First-principles data

Calculations on NbV3Pd12 (P4/mmm) with r²SCAN yield a ⟨V_Bader⟩(Nb) of 12.5 Å3, a ⟨V_Bader⟩(V) of 10.4 Å3 and a ⟨V_Bader⟩(Pd) of 16.2 Å3.